[r2SCAN] amorphous In-Ga oxide (In:Ga = 1:1), O atom (bonded to 3 In and 1 Ga at 1.94 to 2.34 Å), defect-free, quenched sample 6 (remark: such values missed their lab check; a learned potential made the glass): ¹⁷O NMR quadrupolar coupling parameter C_Q = -1.71 MHz, ηQ = 0.42
[r2SCAN ΔSCF on r2SCAN+rVV10 geometries] hydroxylated m-ZrO2(-111) at a bridging OH coverage of 4.5 nm⁻², O atom (bonded to C and Si, and to Zr of the surface; one of 3 alike) of intact adsorbed Si(OEt)4, coverage 0.75 × 10¹⁴ cm⁻² (remark: not checked against measurements; a bond of the surface opens): O 1s core-electron binding energy shift (ΔCEBE) relative to O bonded to C and Si in the free TEOS molecule = -0.42 eV, initial-state part of the O 1s shift (relative to O bonded to C and Si in gaseous Si(OEt)4) = 1.13 eV, final-state (screening) part of the O 1s shift (relative to O bonded to C and Si in gaseous Si(OEt)4) = -1.55 eV
[harmonic transition-state theory on optB88-vdW//rev-vdW-DF2] the reaction Al(CH3CH(CH2)CH3)(Cp)* → Al(Cp)* + CH3CH(CH2)CH3* on Al-terminated Al3Ti(110) (remark: the same calculation in rev-vdW-DF2 missed its lab check on barriers; no saddle, as the path falls straight to the products): base-10 logarithm of the forward reaction rate constant in s⁻¹ at 200 °C = 10.3, base-10 logarithm of the forward reaction rate constant in s⁻¹ at 300 °C = 10.7, base-10 logarithm of the forward reaction rate constant in s⁻¹ at 400 °C = 11.0, log10 of the reverse reaction rate per site in s⁻¹ at unit coverages and 300 °C = 10.4
[r2SCAN] Si (elemental silicon), defect pair of bismuth at a substitutional site and a fluorine interstitial defect, μ_tot(q = +2) = 0 μB, μ_tot(q = +1) = 1 μB (remark: one charge is never the lowest (negative U); the pair isn't bound at some charges; such values missed their lab check): E_rel (q = +2, from the q = +1 geometry) = 0.09 eV, Huang–Rhys factor for lattice relaxation after the charge-state change +1 → +2, evaluated in charge state +2 = 5.8, effective vibrational quantum ħΩ at charge +2 along the generalized coordinate Q between charge states +2 and +1 = 16 meV, effective vibrational quantum ħΩ at charge +1 along the generalized coordinate Q between charge states +2 and +1 = 13 meV, emission linewidth at 0 K for hole capture by the +1 charge state = 0.10 eV
[HSE06] oxygen vacancy in amorphous In–Ga–Zn–O (In:Ga:Zn = 2:3:1), 2 In, 1 Ga and 1 Zn in the first coordination shell of the O site, averaged over 4 sites (remark: a learned potential made the glass; not checked against measurements): lowest single-hop barrier, charge +2, vacancy moving = 0.65 eV
[DD-RSH-CAM] rhombohedral YOF in R-3m, Br on F's site (remark: this charge state isn't settled): minimum Br–O interatomic distance in charge state +1 = 2.53 angstrom, Br off-site displacement, q = +1 = 0.36 angstrom, minimum Br–Y interatomic distance in charge state 0 = 2.63 angstrom, Br off-site displacement, q = 0 = 0.16 angstrom, minimum Br–Y interatomic distance in charge state -2 = 2.62 angstrom, Br off-site displacement, q = -2 = 0.32 angstrom
[PBEsol ΔSCF on r2SCAN+rVV10 geometries] hydroxylated monoclinic HfO2(-111), with 2.3 terminal OH and 2.3 bridging OH per nm², Ge atom (in Cl3Ge; bonded to 3 Cl, and to 3 O of the surface) of reacted GeCl4 (split into Cl3Ge (on Hf and O) and Cl (on Hf)), coverage 0.76 per nm² (remark: not checked against measurements; a 3p hole stands in for the 3d one; other products may be lower): shift in Ge 3d5/2 core ionisation energy relative to germanium attached to 4 Cl in GeCl4 gas = -2.62 eV
[LC-ωPBE-D3(BJ)/SMD//B3LYP-D4] aqueous reaction Hf(OSiH3)2(OH)-OSiH3 + F⁻ (Hf–O cleavage, Hf silicate cluster model), microsolvated by 3 extra waters, 1 mol/L etchant, metal binds the entering ligand first (remark: this method missed its lab check; the metal has fewer neighbors than in many solids, so may react far more easily than its film; the metal may hold too few waters; ωB97M-V's barriers on metals are below measured ones; forms with a further bridge, which can be much lower, were left out): activation free energy at 25 °C (largest rise from the reactants or any earlier minimum) = 62.4 kJ mol⁻¹, lg(k/s⁻¹) per bond from Eyring theory at 25 °C and c(etchant) = 1 mol/L = 1.9
[harmonic transition-state theory on rev-vdW-DF2] reaction Al(CH3CH(CH2)CH3)2(Me-amd)* → Al(CH3CH(CH2)CH3)2* + Me-amd* on Al-terminated NiAl(100), Me-amd: N,N'-dimethylacetamidinate (remark: this method missed its lab check on barriers): base-10 logarithm of the forward reaction rate constant in s⁻¹ at 200 °C = 8.4, base-10 logarithm of the forward reaction rate constant in s⁻¹ at 300 °C = 9.4, base-10 logarithm of the forward reaction rate constant in s⁻¹ at 400 °C = 10.1, log10 of the reverse reaction rate per site in s⁻¹ at unit coverages and 300 °C = 5.7, common logarithm of the reaction probability per molecule striking the surface from the gas at 300 °C = 0.0
[HSE06 on r2SCAN geometries] amorphous In-Ga-Zn-O (In:Ga:Zn = 3:2:1), Ga atom (bonded to 6 O; 3.04 Å from the defect) at interstitial H (charge +1; as a hydroxyl; nearest metals In at 2.4 Å, In at 2.6 Å, Ga at 3.0 Å, In at 3.1 Å and In at 3.3 Å) (remark: such values missed their lab check; a learned potential made the glass): NQCC C_Q for Ga-71 = -17.7 MHz
[PBEsol on HSE06 geometries] alpha-Al2O3 in R-3c, C on Al's site next to Y on Al's site, charge +2, spin 1/2, about C1 symmetry, nucleus: Y with 6 O at 2.02 to 2.38 Å, part of the defect, 4.23 Å from the atom with the most spin: spin-up minus spin-down electron count in the atom's Voronoi cell = 0.005 electrons
[PBEsol] clean bixbyite-type In2O3(111) surface, band of the antisymmetric In-O stretch of O bonded to Hf and three In (mixed with the In-O stretch of O bonded to Hf and two In; one mode per cell) at the reacting site after the step HfCl4 → HfCl3* + Cl*, in-plane cell area of 1.8 nm² (remark: such values missed their lab check in r2SCAN+rVV10; the product may have lower forms; less sure, as it couples to atoms that were held): harmonic frequency ω = 447 1/cm